Relaxed structures from a DFT study of interstitial Cu at the P core of the 30° Shockley partial in GaP (F-43m)

They can include metastable forms and reference structures, such as a clean host or a free molecule. Learned potentials proposed many of the starting structures, and made any amorphous part.

The host after the guest has left (288 Ga and 288 P atoms), relaxed in r2SCAN:
576
Lattice="20.6184 -18.908 0.9328 19.5518 18.908 -0.8187 0 0 15.4207" pbc="T T T"
P 12.014 9.046 -0.341
Ga 27.625 9.851 -0.275
P 16.527 5.894 -0.171
Ga 25.443 6.682 -0.196
P 18.739 9.037 -0.154
P 25.415 9.043 -0.199
Ga 14.258 9.827 -0.221
P 14.282 12.192 -0.195
P 21.074 2.748 -0.066
Ga 16.587 3.534 -0.105
Ga 23.29 3.537 -0.091
P 23.225 5.895 -0.143
Ga 18.761 6.676 -0.14
Ga 20.968 9.822 -0.148
P 20.978 12.185 -0.115
Ga 16.523 12.971 -0.123
Ga 23.203 12.974 -0.143
P 23.254 15.339 -0.072
Ga 21.2 0.39 0.044
P 16.582 15.332 -0.04
Ga 18.819 16.132 -0.014
Ga 14.475 0.396 0.077
Ga 25.824 -2.744 0.231
P 12.231 -0.413 0.186
Ga 12.439 -2.766 0.284
P 28.168 -6.664 0.39
P 30.427 -3.444 0.39
Ga 10.259 -5.895 0.462
Ga 30.408 -5.83 0.482
P 10.22 -3.503 0.473
P 8.057 -6.706 0.574
Ga 5.934 -2.787 0.684
Ga 32.696 -2.696 0.828
P 6.183 -0.419 0.78
Ga 3.934 0.4 0.9
P 39.601 -0.408 1.068
Ga 37.412 0.404 1.124
P 4.087 2.763 1.149
P 32.875 -0.35 1.232
Ga 6.345 3.535 1.207
P 6.393 5.902 1.31
Ga 33.165 3.608 1.448
P 33.199 5.958 1.487
Ga 8.642 6.667 1.495
P 30.953 2.89 1.611
Ga 28.756 6.733 1.608
P 28.741 9.079 1.628
Ga 10.894 9.866 1.56
P 10.943 2.677 1.652
Ga 13.193 3.511 1.745
P 13.149 5.88 1.665
P 26.557 5.905 1.724
Ga 15.392 6.673 1.741
P 15.381 9.037 1.719
Ga 24.297 9.811 1.738
P 17.727 2.751 1.839
P 24.403 2.75 1.842
Ga 19.95 3.534 1.849
Ga 26.613 3.542 1.777
P 19.884 5.892 1.793
Ga 22.108 6.673 1.784
P 22.077 9.031 1.775
Ga 17.619 9.821 1.771
P 17.636 12.184 1.804
P 24.288 12.167 1.773
Ga 19.867 12.973 1.82
P 28.888 -0.387 1.883
Ga 24.532 0.391 1.942
P 19.92 15.336 1.897
Ga 22.147 16.14 1.873
P 15.668 -0.401 1.978
P 22.319 -0.4 1.982
Ga 17.871 0.395 1.96
P 18.003 -16.136 2.124
Ga 20.226 -15.337 2.093
P 20.232 -3.54 2.114
Ga 15.777 -2.759 2.119
Ga 22.456 -2.757 2.113
P 20.291 -12.976 2.167
Ga 15.862 -12.178 2.226
Ga 22.521 -12.187 2.178
P 22.547 -9.827 2.205
Ga 18.087 -9.04 2.208
Ga 24.783 -9.047 2.25
P 18.064 -6.681 2.195
P 24.777 -6.685 2.222
Ga 13.614 -5.921 2.249
Ga 20.289 -5.899 2.177
P 13.573 -3.563 2.19
P 26.972 -3.532 2.2
Ga 29.204 -2.706 2.24
Ga 11.175 0.369 2.191
Ga 30.942 0.631 2.241
P 15.866 -9.821 2.253
Ga 11.417 -9.076 2.337
P 11.405 -6.726 2.336
Ga 27.014 -5.893 2.291
P 29.28 -9.86 2.391
P 31.532 -6.662 2.445
Ga 6.949 -5.967 2.528
Ga 9.157 -2.882 2.523
P 6.949 -3.62 2.604
Ga 33.784 -5.907 2.655
P 33.837 -3.544 2.739
Ga 36.103 -2.774 2.832
P 2.756 -0.396 2.802
Ga 7.083 0.413 2.83
Ga 0.547 0.407 2.879
P 36.336 -0.416 3.04
Ga 34.144 0.364 3.137
P 9.156 -0.591 3.209
P 7.461 2.742 3.158
P 34.248 2.754 3.33
Ga 32.089 6.749 3.428
Ga 9.755 3.47 3.494
Ga 29.886 3.705 3.548
P 9.765 5.852 3.464
P 29.855 6.03 3.54
P 12.014 9.05 3.514
Ga 12.009 6.672 3.564
Ga 14.258 9.833 3.635
Ga 27.625 9.82 3.579
P 14.372 2.746 3.703
P 27.727 2.763 3.698
Ga 16.598 3.543 3.747
P 16.532 5.899 3.683
P 23.224 5.89 3.711
Ga 18.764 6.678 3.714
Ga 25.442 6.678 3.658
P 18.739 9.036 3.701
P 25.41 9.034 3.655
Ga 20.966 9.818 3.707
P 14.28 12.201 3.662
P 20.968 12.178 3.74
Ga 16.523 12.977 3.736
Ga 23.188 12.962 3.713
Ga 27.803 0.379 3.826
P 21.068 2.745 3.789
Ga 23.284 3.53 3.764
P 16.583 15.339 3.825
P 23.212 15.322 3.785
Ga 18.825 16.139 3.844
P 18.97 -0.395 3.917
P 25.608 -0.401 3.904
Ga 14.625 0.4 3.911
Ga 21.188 0.388 3.895
P 21.336 -16.135 4.006
Ga 23.576 -15.34 4.014
Ga 19.102 -2.752 4.028
P 12.47 -0.439 3.999
Ga 16.902 -15.345 4.071
P 16.961 -12.981 4.137
P 23.642 -12.979 4.1
Ga 19.182 -12.192 4.104
P 19.199 -9.83 4.131
Ga 21.426 -9.045 4.13
P 21.412 -6.686 4.111
Ga 16.942 -5.897 4.12
Ga 23.643 -5.904 4.135
P 16.884 -3.537 4.06
P 23.589 -3.546 4.062
Ga 12.491 -2.805 4.135
Ga 25.818 -2.751 4.094
Ga 25.887 -12.205 4.165
P 25.916 -9.835 4.187
Ga 14.749 -9.038 4.187
P 14.723 -6.681 4.18
P 28.17 -6.666 4.244
P 30.438 -3.442 4.241
P 12.527 -9.807 4.27
Ga 28.159 -9.045 4.294
Ga 10.314 -6.058 4.308
Ga 30.411 -5.83 4.336
P 10.344 -3.742 4.314
P 8.07 -6.742 4.427
Ga 5.862 -2.784 4.545
Ga 32.728 -2.731 4.672
P 5.908 -0.407 4.678
Ga 31.004 0.629 4.724
Ga 3.761 0.429 4.784
P 39.619 -0.399 4.929
Ga 37.404 0.399 5.002
P 4.059 2.777 5.013
P 33.052 -0.41 5.079
Ga 6.328 3.546 5.076
P 6.384 5.908 5.176
Ga 33.183 3.613 5.274
P 33.206 5.961 5.327
P 30.986 2.875 5.426
Ga 8.638 6.666 5.357
Ga 10.892 9.864 5.416
P 9.213 -0.598 5.473
P 10.984 2.701 5.483
P 13.16 5.896 5.516
Ga 28.753 6.741 5.495
P 28.74 9.085 5.502
Ga 13.212 3.535 5.59
Ga 26.605 3.547 5.614
P 19.884 5.892 5.649
P 26.554 5.909 5.58
Ga 15.4 6.681 5.595
Ga 22.108 6.673 5.639
P 15.385 9.043 5.573
P 22.078 9.033 5.63
Ga 17.622 9.822 5.626
Ga 24.3 9.814 5.594
P 24.293 12.172 5.623
P 29.061 -0.338 5.729
P 17.724 2.751 5.698
P 24.398 2.75 5.696
Ga 19.949 3.533 5.707
P 17.638 12.183 5.659
Ga 19.868 12.971 5.678
Ga 22.145 16.133 5.74
P 22.301 -0.403 5.838
Ga 17.864 0.396 5.846
Ga 24.503 0.391 5.814
P 19.92 15.333 5.757
Ga 20.228 -15.342 5.949
P 15.651 -0.395 5.89
Ga 11.304 0.378 5.852
P 18.002 -16.139 5.982
P 20.293 -12.98 6.023
Ga 22.525 -12.193 6.033
P 18.064 -6.682 6.045
Ga 20.287 -5.9 6.03
P 20.229 -3.542 5.965
Ga 15.777 -2.754 5.99
Ga 22.452 -2.759 5.968
Ga 15.866 -12.175 6.076
P 15.867 -9.82 6.101
P 22.55 -9.829 6.06
Ga 18.087 -9.039 6.06
Ga 24.787 -9.045 6.103
P 24.784 -6.68 6.076
Ga 13.611 -5.917 6.121
Ga 27.023 -5.882 6.145
P 13.572 -3.557 6.08
P 26.994 -3.515 6.053
Ga 29.232 -2.674 6.089
P 29.278 -9.861 6.249
Ga 11.417 -9.069 6.232
Ga 9.188 -2.886 6.165
P 11.403 -6.719 6.258
P 31.529 -6.663 6.302
Ga 6.955 -5.957 6.366
P 6.972 -3.605 6.418
Ga 33.781 -5.905 6.519
Ga 7.211 0.394 6.488
P 33.826 -3.542 6.615
Ga 36.086 -2.761 6.694
P 2.739 -0.406 6.714
Ga 0.545 0.407 6.768
P 36.269 -0.396 6.919
Ga 34.058 0.428 7.047
P 7.497 2.713 6.992
P 34.233 2.794 7.193
Ga 9.777 3.449 7.336
P 9.773 5.839 7.317
Ga 32.093 6.708 7.28
Ga 29.89 3.591 7.384
P 29.872 5.948 7.387
Ga 12.011 6.668 7.419
P 12.014 9.046 7.37
Ga 27.625 9.851 7.436
P 27.706 2.774 7.544
P 16.527 5.894 7.539
Ga 25.443 6.682 7.515
P 25.415 9.042 7.511
Ga 14.258 9.827 7.49
P 14.282 12.192 7.516
Ga 27.874 0.422 7.621
P 14.349 2.746 7.56
P 21.074 2.748 7.645
Ga 16.587 3.534 7.606
Ga 23.29 3.537 7.62
P 23.225 5.895 7.567
Ga 18.761 6.676 7.57
P 18.739 9.037 7.557
Ga 20.968 9.822 7.562
P 20.978 12.185 7.595
Ga 16.523 12.972 7.587
Ga 23.203 12.973 7.567
P 23.254 15.339 7.639
P 25.659 -0.391 7.732
P 16.582 15.332 7.671
Ga 18.819 16.132 7.697
P 18.996 -0.4 7.771
Ga 14.475 0.396 7.788
Ga 21.2 0.39 7.755
P 21.334 -16.134 7.867
Ga 16.901 -15.339 7.928
Ga 23.571 -15.336 7.879
P 16.898 -3.547 7.914
P 23.593 -3.54 7.914
Ga 19.111 -2.757 7.884
Ga 25.824 -2.744 7.942
P 12.231 -0.413 7.896
P 16.958 -12.975 7.992
P 23.64 -12.976 7.963
Ga 19.181 -12.189 7.958
Ga 25.882 -12.196 8.026
P 19.198 -9.827 7.985
P 25.914 -9.83 8.044
Ga 14.754 -9.053 8.042
Ga 21.427 -9.043 7.984
P 14.734 -6.697 8.033
P 21.412 -6.682 7.965
Ga 16.95 -5.905 7.974
Ga 23.645 -5.901 7.988
Ga 12.439 -2.766 7.995
P 12.542 -9.853 8.124
Ga 28.157 -9.042 8.149
P 28.168 -6.664 8.101
P 30.427 -3.444 8.1
Ga 10.259 -5.895 8.173
Ga 30.408 -5.83 8.193
P 10.22 -3.504 8.184
P 8.057 -6.706 8.284
Ga 5.934 -2.787 8.395
Ga 32.695 -2.696 8.539
P 6.183 -0.419 8.491
Ga 3.934 0.4 8.611
P 39.6 -0.408 8.778
Ga 37.411 0.404 8.835
P 32.874 -0.35 8.942
P 4.087 2.763 8.859
Ga 6.344 3.535 8.918
P 6.393 5.902 9.02
Ga 33.164 3.607 9.159
P 33.199 5.957 9.198
Ga 8.642 6.667 9.206
P 30.952 2.89 9.321
Ga 28.757 6.732 9.319
P 28.741 9.079 9.338
Ga 10.894 9.866 9.27
P 10.943 2.677 9.363
P 13.149 5.88 9.376
P 26.557 5.905 9.434
P 15.381 9.037 9.43
Ga 24.297 9.811 9.448
P 17.727 2.751 9.549
Ga 13.193 3.511 9.455
Ga 26.613 3.542 9.488
P 19.884 5.892 9.503
Ga 15.392 6.673 9.452
Ga 22.108 6.673 9.494
P 22.077 9.031 9.485
Ga 17.619 9.821 9.481
P 17.635 12.185 9.515
P 24.288 12.167 9.483
Ga 19.867 12.973 9.531
P 28.888 -0.387 9.592
P 24.403 2.75 9.552
Ga 19.95 3.534 9.559
P 19.92 15.336 9.608
Ga 22.147 16.14 9.583
P 15.668 -0.402 9.688
P 22.319 -0.4 9.692
Ga 17.871 0.395 9.671
Ga 24.532 0.391 9.652
P 18.003 -16.137 9.835
Ga 20.225 -15.337 9.804
P 20.232 -3.54 9.825
Ga 15.777 -2.759 9.83
Ga 22.456 -2.757 9.824
P 20.291 -12.976 9.878
Ga 15.862 -12.178 9.937
Ga 22.521 -12.187 9.889
P 22.547 -9.827 9.915
Ga 18.086 -9.04 9.919
P 18.065 -6.681 9.905
P 24.777 -6.685 9.932
Ga 20.289 -5.899 9.887
P 13.573 -3.563 9.901
P 26.972 -3.532 9.91
Ga 11.176 0.369 9.902
P 15.866 -9.821 9.963
Ga 11.417 -9.076 10.047
Ga 24.783 -9.047 9.96
P 11.405 -6.727 10.046
Ga 13.614 -5.922 9.96
Ga 27.013 -5.893 10.002
Ga 29.204 -2.706 9.95
Ga 30.941 0.631 9.953
P 29.28 -9.86 10.101
P 31.532 -6.662 10.155
Ga 6.949 -5.967 10.239
Ga 9.156 -2.883 10.234
P 6.949 -3.62 10.315
Ga 33.784 -5.906 10.366
P 33.837 -3.544 10.45
Ga 36.102 -2.774 10.542
P 2.755 -0.396 10.512
Ga 7.083 0.413 10.54
Ga 0.546 0.407 10.59
P 36.335 -0.416 10.75
Ga 34.142 0.363 10.847
P 9.156 -0.591 10.919
P 7.461 2.742 10.868
P 34.248 2.753 11.041
Ga 32.089 6.748 11.138
Ga 9.755 3.469 11.204
P 9.765 5.852 11.174
P 12.014 9.05 11.224
Ga 29.886 3.703 11.259
P 29.855 6.029 11.251
Ga 12.009 6.672 11.274
Ga 14.258 9.833 11.345
Ga 27.625 9.819 11.29
P 14.372 2.745 11.413
P 27.727 2.763 11.408
P 16.533 5.899 11.393
P 23.224 5.89 11.421
Ga 18.764 6.678 11.424
Ga 25.442 6.678 11.368
P 18.739 9.036 11.411
P 25.41 9.034 11.366
Ga 20.966 9.818 11.417
P 14.28 12.201 11.372
Ga 16.523 12.977 11.446
Ga 23.188 12.962 11.423
Ga 27.804 0.379 11.536
P 21.068 2.745 11.499
Ga 16.598 3.543 11.457
Ga 23.284 3.53 11.474
P 20.968 12.178 11.45
P 16.583 15.339 11.536
P 23.211 15.322 11.495
P 18.97 -0.395 11.627
P 25.608 -0.401 11.614
Ga 14.626 0.4 11.621
Ga 21.188 0.388 11.605
Ga 18.825 16.139 11.554
P 21.336 -16.135 11.716
Ga 23.576 -15.34 11.724
Ga 19.102 -2.752 11.738
P 12.471 -0.439 11.709
Ga 16.901 -15.346 11.781
P 16.961 -12.981 11.847
P 23.642 -12.979 11.81
Ga 19.182 -12.192 11.815
P 19.199 -9.83 11.841
Ga 21.426 -9.046 11.841
P 21.412 -6.686 11.821
Ga 16.943 -5.897 11.83
Ga 23.643 -5.904 11.845
P 16.885 -3.538 11.771
P 23.589 -3.546 11.772
Ga 12.492 -2.805 11.845
Ga 25.818 -2.751 11.805
Ga 25.887 -12.205 11.876
P 25.916 -9.835 11.898
Ga 14.749 -9.038 11.898
P 14.723 -6.681 11.89
P 12.527 -9.807 11.981
Ga 28.159 -9.045 12.004
P 28.17 -6.666 11.955
Ga 10.314 -6.058 12.018
Ga 30.411 -5.83 12.046
P 10.344 -3.742 12.024
P 30.438 -3.442 11.951
P 8.07 -6.743 12.137
Ga 5.862 -2.784 12.255
Ga 32.727 -2.73 12.383
P 5.907 -0.407 12.388
Ga 31.005 0.628 12.434
Ga 3.761 0.429 12.494
P 39.619 -0.399 12.64
Ga 37.404 0.399 12.712
P 4.059 2.777 12.723
P 33.052 -0.41 12.79
Ga 6.328 3.546 12.787
P 6.384 5.908 12.887
Ga 33.183 3.613 12.985
P 33.206 5.96 13.037
P 30.986 2.874 13.137
Ga 8.638 6.666 13.068
Ga 10.892 9.864 13.127
P 9.213 -0.597 13.183
P 10.984 2.701 13.193
P 13.16 5.896 13.226
Ga 28.753 6.74 13.205
P 28.74 9.085 13.212
Ga 13.212 3.535 13.3
Ga 26.606 3.547 13.324
P 26.554 5.909 13.291
Ga 15.4 6.681 13.305
Ga 22.108 6.673 13.349
P 15.385 9.043 13.283
P 22.078 9.033 13.34
Ga 17.622 9.822 13.336
Ga 24.3 9.814 13.304
P 24.293 12.172 13.333
P 29.062 -0.337 13.44
P 24.398 2.75 13.407
P 17.724 2.751 13.408
Ga 19.949 3.533 13.418
P 19.884 5.892 13.359
P 17.638 12.183 13.369
Ga 19.868 12.971 13.388
P 22.302 -0.403 13.549
Ga 24.504 0.391 13.525
P 19.92 15.333 13.467
Ga 22.145 16.133 13.45
P 15.652 -0.396 13.6
Ga 11.304 0.377 13.562
Ga 17.864 0.396 13.557
P 18.002 -16.139 13.693
Ga 20.228 -15.342 13.659
P 20.293 -12.98 13.733
Ga 22.525 -12.193 13.743
Ga 20.287 -5.9 13.74
P 20.229 -3.542 13.675
Ga 15.777 -2.754 13.7
Ga 22.452 -2.759 13.679
Ga 15.866 -12.175 13.786
P 15.867 -9.82 13.812
P 22.55 -9.829 13.77
Ga 18.087 -9.04 13.771
Ga 24.787 -9.045 13.814
P 18.064 -6.682 13.755
P 24.784 -6.68 13.787
Ga 13.611 -5.917 13.832
P 13.572 -3.557 13.79
P 26.994 -3.515 13.763
Ga 29.233 -2.674 13.799
Ga 11.417 -9.07 13.943
Ga 27.023 -5.882 13.855
Ga 9.188 -2.885 13.875
P 29.278 -9.862 13.96
P 11.403 -6.72 13.968
P 31.529 -6.663 14.012
Ga 6.955 -5.957 14.076
P 6.973 -3.604 14.128
Ga 33.781 -5.906 14.229
Ga 7.211 0.394 14.198
P 33.826 -3.542 14.326
Ga 36.087 -2.761 14.404
P 2.739 -0.406 14.425
Ga 0.545 0.407 14.479
P 36.27 -0.396 14.63
P 7.497 2.713 14.703
Ga 34.058 0.428 14.757
P 34.233 2.794 14.904
Ga 9.778 3.448 15.046
P 9.773 5.838 15.027
Ga 32.093 6.708 14.99
Ga 29.89 3.591 15.095
P 29.872 5.949 15.097
Ga 12.011 6.667 15.129
Ga 27.874 0.422 15.331
P 14.349 2.746 15.27
P 27.706 2.774 15.254
P 25.659 -0.391 15.443
P 18.996 -0.4 15.482
P 21.334 -16.134 15.578
Ga 16.901 -15.339 15.639
Ga 23.571 -15.336 15.59
P 16.898 -3.547 15.625
P 23.593 -3.54 15.625
Ga 19.111 -2.757 15.594
P 16.959 -12.975 15.703
P 23.64 -12.976 15.673
Ga 19.181 -12.189 15.669
Ga 25.882 -12.196 15.736
P 19.198 -9.827 15.696
Ga 21.427 -9.043 15.694
P 14.735 -6.697 15.743
P 21.412 -6.682 15.675
Ga 16.95 -5.905 15.684
Ga 23.645 -5.901 15.698
P 12.542 -9.853 15.834
P 25.914 -9.83 15.755
Ga 14.754 -9.053 15.752
Ga 28.158 -9.042 15.86
